Calculated properties

AuCuSn$_2$ (P$\bar{3}$m1, #164) was studied in RPBE, where its N(E) within ~0.2 eV of E$_F$ equals 0.319 states/eV per atom and its mean Fermi velocity ⟨v$_F$⟩ equals 11.80 10⁵ m/s. Within DFT (LDA), ThRu$_2$Ge$_2$ (I4/mmm, #139) is found to have a N(E) within ~0.2 eV of E$_F$ of 0.487 states/eV per atom. A (101)-oriented surface of Zr$_2$Ir (I4/mcm, #140) (8.5 Å film) was studied in DFT (LDA), where its N(E) within ~0.2 eV of E$_F$ equals 1.094 states/eV per atom. Within PBE+rVV10L, HfZr$_2$Se$_5$Te (Cm, #8) (remark: doubtful: the average over energy may be far from the value at the Fermi level itself, and can even change the other way) is found to have a N(E) within ~0.2 eV of E$_F$ of 0.152 states/eV per atom. Within DFT-PBEsol, a (100)-oriented surface of CaAg (Cmcm, #63) (4.1 Å film) (remark: doubtful) is found to have a N(E) within ~0.2 eV of E$_F$ of 0.372 states/eV per atom. A (100)-oriented surface of CrMnB$_8$ (C2/m, #12) (10.8 Å film) was studied in r²SCAN+rVV10, where its N(E) within ~0.2 eV of E$_F$ equals 0.158 states/eV per atom. Within revPBE, YPtZn (I4mm, #107) is found to have a N(E) within ~0.2 eV of E$_F$ of 0.441 states/eV per atom and a mean Fermi velocity ⟨v$_F$⟩ of 5.231 10⁵ m/s. Within WC, the (001) surface of B20 MnSi (P213) (8.9 Å film) is found to have a N(E) within ~0.2 eV of E$_F$ of 0.561 states/eV per atom, a spin polarisation near the Fermi level of -38.42 % and a maximum spin magnetic moment on a single atom of 2.635 μB. Within DFT-PBE, a (110)-oriented surface of B2 CoAl (10.0 Å film) is found to have a N(E) within ~0.2 eV of E$_F$ of 0.592 states/eV per atom. A (0001)-oriented surface of Au$_3$Mg$_2$ (P$\bar{3}$m1, #164) (16.8 Å film) was studied in DFT (LDA) (remark: doubtful), where its N(E) within ~0.2 eV of E$_F$ equals 0.348 states/eV per atom. A (001)-oriented surface of Ni$_2$Cu$_3$ (Immm, #71) (6.3 Å film) was studied in DFT-PBE, where its N(E) within ~0.2 eV of E$_F$ equals 1.200 states/eV per atom and its maximum spin magnetic moment on a single atom equals 0.339 μB. Within DFT-r2SCAN, the (110) surface of PtNiZn2 (Pmmm) (8.6 Å film) is found to have a N(E) within ~0.2 eV of E$_F$ of 0.379 states/eV per atom.